a learned potential (on structures that it relaxed and DFT didn't) gives Rb3SbSe3 in No. 198 (ion: Rb, by: vacancy, directions: 1) an E_m(V_Rb) along the lowest-barrier path (MLIP) of 0.55 eV.